DFT results

| Formula | Space group | System | Theory | Remark | Isotropic ⁶⁹Ga hyperfine coupling a [MHz] | Axial ⁶⁹Ga hyperfine coupling b (A∥ = a + 2b) [MHz] |
|---|---|---|---|---|---|---|
| α-GaN | - | F-F pair (F_{N}–F_{N}), charge +1, spin 1/2, about C1 symmetry, nucleus: Ga with 3 N at 1.95 to 1.99 Å, with the most spin | HSE06 | this charge is never the stable one; the isotropic part lacks core polarization | 1094 | 49.5 |
| β-Ga2O3 | C2/m | Mg-Zn pair (Mg_{Ga}–Zn_{Ga}), charge 0, spin 1, on the Ga site with 4 O at a mean 1.84 Å and the Ga site with 6 O at a mean 2.00 Å, about C1 symmetry, nucleus: Ga with 4 O at 1.81 to 1.90 Å, 4.81 Å from the atom with the most spin | HSE06 | the ground state is unsure; the isotropic part lacks core polarization | -33.7 | -0.47 |